First-principles data

Task: estimate the B2GP-PLYP-D3(BJ)//ωB97X-D3(BJ) result for the gas-phase dissociative electron attachment e⁻ + nPr → C3H6 + H⁻ (parent molecule: propyl radical) (remark: not checked against measurements).
Answer: thermodynamic threshold energy at 0 K 0.86 eV

Task: estimate the CCSD(T)//ωB97X-D3(BJ) result for H⁻ production by DEA to gas-phase AlH₂(AsH₃) with AlH(AsH₃) as the neutral fragment (remark: not checked against measurements).
Answer: thermodynamic threshold energy at 0 K 1.59 eV